PBEsol gives a 5-atom Ta cluster on Rh(111) (lowest heaped or upright form) a shortest Ta-Ta distance within the cluster of 2.64 Å, a shortest distance to a surface Rh atom of 2.47 Å, a net Bader charge on the cluster of 2.94 e, a net Hirshfeld spin moment on the cluster of 0.0 μB and an adhesion energy against the free cluster frozen in this shape (positive if bound) of 19.49 eV.